Simulation summary

At the PBE0-D3(BJ)//ωB97X-D3(BJ) level, cleavage of the SnF4–PH3 bond in gas-phase SnF4(PH3) (remark: not checked against measurements) shows a bond dissociation energy at 0 K of 0.61 eV.

At the B2GP-PLYP-D3(BJ)//ωB97X-D3(BJ) level, the gas-phase dissociation SbMe2(SMe) → SbMe2 + SMe (remark: not checked against measurements) shows a bond dissociation energy at 0 K of 2.53 eV.

At the ωB97M-V//ωB97X-D3(BJ) level, the removal of one bromine atom from an isolated GaFBr molecule to leave GaF (remark: not checked against measurements) shows a bond dissociation energy at 0 K of 1.20 eV.

At the PBE0-D3(BJ)//ωB97X-D3(BJ) level, the removal of one chlorine atom from an isolated TaF3Cl molecule to leave TaF3 (remark: not checked against measurements) shows a bond dissociation energy at 0 K of 4.24 eV.

According to r²SCAN-D4//ωB97X-D3(BJ), the gas-phase dissociation NbO(NH2) → Nb(NH2) + O (remark: not checked against measurements) has a bond dissociation energy at 0 K of 7.32 eV.

According to r²SCAN-D4//ωB97X-D3(BJ), the gas-phase dissociation ZrCl(OMe)2 → Zr(OMe)2 + Cl (remark: not checked against measurements; a ground state's spin is unsure) has a bond dissociation energy at 0 K of 5.53 eV.

According to r²SCAN-D4//ωB97X-D3(BJ), cleavage of the RhCl(CO)–CO bond in gas-phase RhCl(CO)2 (remark: not checked against measurements; a ground state's spin is unsure) has a bond dissociation energy at 0 K of 2.21 eV.

At the PBE0-D3(BJ)//ωB97X-D3(BJ) level, the removal of one chlorine atom from an isolated TiCl3(NCO) molecule to leave TiCl2(NCO) (remark: not checked against measurements) shows a bond dissociation energy at 0 K of 3.86 eV.